Simulation summary

1. hexagonal BN, boron-site magnesium next to nitrogen on the boron site (MgB–NB), at the measured lattice, charge +2, spin 1/2, about C1 symmetry, nucleus: N with 2 B at 1.39 to 1.42 Å and 1 Mg at 1.94 Å, 2.66 Å from the atom with the most spin: r2SCAN on HSE06 geometries ¹⁴N quadrupole coupling constant e²qQ/h -1.73 MHz, Voronoi spin population of the atom 0.185 electrons
2. wurtzite AlN in P6_3mc, No. 186, aluminum-site calcium next to aluminum-site scandium (CaAl–ScAl), charge 0, spin 1/2, about C1 symmetry, nucleus: N with 3 Al at 1.90 to 1.93 Å and 1 Ca at 2.23 Å, with the most spin: r2SCAN on HSE06 geometries ¹⁴N quadrupole coupling constant e²qQ/h 4.56 MHz, Voronoi spin population of the atom 0.686 electrons